First-principles data

Formula, System, Functional, Nearest-neighbor Cu-Mo distance (shortest) [Å], q_Bader(Cu solute) [e], "Segregation-induced normal expansion of the grain boundary, relative to the undecorated boundary [Å]"
copper at a Σ7 (321)[-111] symmetrical tilt grain boundary in body-centered cubic molybdenum, "solute in place of Mo, solute density per area 2.69 nm⁻²", r²SCAN, 2.47, -0.57, -0.17